DFT results

Within optB86b-vdW on r2SCAN geometries, Ag$_{\mathrm{i}}$ diffusion in W in #223 (remark: not checked against measurements; activation energies built on it missed their lab check) is found to have a migration energy for three-dimensional diffusion of 0.43 eV.

Within PBEsol, Ni in #225 (in tension along [111], other stresses relaxed) is found to have an elastic modulus E in the small-strain limit of 371 GPa.